| formula | system | method | remark | quadrupole coupling eQVzz/h of ⁹¹Zr [MHz] |
|---|---|---|---|---|
| monoclinic ZrO$_{2}$ | Mg$_{\mathrm{Zr}}$–Ta$_{\mathrm{Zr}}$ pair, charge -2, spin 1/2, about C1 symmetry, nucleus: Zr with 7 O at 1.98 to 2.37 Å, 3.87 Å from the atom with the most spin | DD-PBE0 on HSE06 geometries | not checked against measurements | -31.4 |